compound	case	theory	remark	result
oxygen interstitial (O_i) in low-density amorphous InGaZnO4, density 5.53 g/cc	site forming a peroxide in charge state 0, one O bonded to Zn (2.09 Å) and In (2.12 Å), the other to Zn (2.14 Å) and In (2.15 Å), Fermi level at the CBM, relative to ½O2	HISS	a learned potential made the glass; not checked against measurements, and a related check on crystals missed; one site in one model	formation energy (charge 0) 0.84 eV; formation energy (charge -2) -2.97 eV
atomic Si adsorbed on Ru(10-11)	-	r2SCAN+rVV10//rev-vdW-DF2	the same calculation in rev-vdW-DF2 missed its lab check	formation energy (against SiH4(g) and H2(g)) -2.22 eV
CH2CHCC adsorbed on Mo(321)	-	r2SCAN+rVV10//rev-vdW-DF2	the same calculation in rev-vdW-DF2 missed its lab check	formation energy (against CH4(g) and H2(g)) 2.87 eV
PO adsorbed on Rh(111)	-	optB88-vdW//rev-vdW-DF2	the same calculation in rev-vdW-DF2 missed its lab check	formation energy (against H2O(g), PH3(g) and H2(g)) -2.23 eV
CH3C(C)OH adsorbate on Ir(211)	-	RPBE//rev-vdW-DF2	the same calculation in rev-vdW-DF2 missed its lab check	formation energy (against CH4(g), H2O(g) and H2(g)) 3.36 eV
PO(ads) on RuAl(100) with Al termination	-	rev-vdW-DF2	this method missed its lab check	formation energy (against H2O(g), PH3(g) and H2(g)) -1.61 eV